{"compound": "wurtzite GaN", "system": "B–N defect pair (B_Ga–N_i), charge +1, spin 1, about Cs symmetry, nucleus: Ga with 4 N at 1.89 to 2.12 Å, 2.12 Å from the atom with the most spin", "method": "HSE", "remark": "the isotropic part lacks core polarization", "isotropic ⁶⁹Ga hyperfine coupling a [MHz]": 2.30, "axial ⁶⁹Ga hyperfine coupling b (A∥ = a + 2b) [MHz]": 3.40}
{"compound": "β-Ga2O3", "system": "interstitial O, charge -1, spin 1/2, about Ci symmetry, nucleus: Ga with 4 O at 1.83 to 1.91 Å, 4.58 Å from the atom with the most spin, mean of 2 alike", "method": "PBEsol on HSE06 geometries", "remark": "this charge is never the stable one; the isotropic part lacks core polarization", "isotropic ⁶⁹Ga hyperfine coupling a [MHz]": -4.58, "axial ⁶⁹Ga hyperfine coupling b (A∥ = a + 2b) [MHz]": 0.61}
{"compound": "cubic GaAs", "system": "missing As atom, charge 0, spin 1/2, about Cs symmetry, nucleus: Ga with 3 As at 2.50 to 2.63 Å and 1 Ga at 2.90 Å, 3.59 Å from the atom with the most spin, mean of 2 alike", "method": "DD-PBE0 on HSE06 geometries", "remark": "this charge is never the stable one; the isotropic part lacks core polarization", "isotropic ⁶⁹Ga hyperfine coupling a [MHz]": 243, "axial ⁶⁹Ga hyperfine coupling b (A∥ = a + 2b) [MHz]": 7.51}
{"compound": "InGaZnO4", "space_group": "P2/m", "system": "N on O's site next to Si on Ga's site, Ga and Zn ordered in rows, charge +1, spin 1/2, on the O site with 2 Ga and 2 Zn at a mean 2.03 Å, about C1 symmetry, nucleus: Ga with 4 O at 1.86 to 2.15 Å and 1 N at 1.99 Å, 1.99 Å from the atom with the most spin", "method": "DD-PBE0 on HSE06 geometries", "remark": "the isotropic part lacks core polarization", "isotropic ⁶⁹Ga hyperfine coupling a [MHz]": -100, "axial ⁶⁹Ga hyperfine coupling b (A∥ = a + 2b) [MHz]": -1.58}
{"compound": "α-quartz SiO2", "system": "Si-site Ga, charge +1, spin 1, about C1 symmetry, nucleus: Ga with 4 O at 1.74 to 1.93 Å, part of the defect, 1.89 Å from the atom with the most spin", "method": "PBEsol on HSE06 geometries", "remark": "HSE06, which gave the structure, may spread the hole too far; the isotropic part lacks core polarization", "isotropic ⁶⁹Ga hyperfine coupling a [MHz]": -63.9, "axial ⁶⁹Ga hyperfine coupling b (A∥ = a + 2b) [MHz]": 1.52}